## reaction Ru(CH2CHCHCH2)(PhEt)* + O* → Ru(PhEt)* + CH2CHCHCH2O* on Ru(0001) precovered with 5.0 O per nm², 1.59 nm² cell, PhEt: ethylbenzene
harmonic transition-state theory on r2SCAN+rVV10//rev-vdW-DF2 results
remark: the same calculation in rev-vdW-DF2 missed its lab check on clean surfaces' barriers; a pose with a barely broken bond is lower; an adsorbed state may be short-lived; the barrier may be far too high, as the path may not begin at the reactant's lowest pose; only an estimate, as no saddle converged; may be too fast, as any rise to the separated fragments isn't counted
log10 of the forward reaction rate per site in s⁻¹ at unit coverages and 200 °C: -10.6
log10 of the forward reaction rate per site in s⁻¹ at unit coverages and 300 °C: -6.3
log10 of the forward reaction rate per site in s⁻¹ at unit coverages and 400 °C: -3.3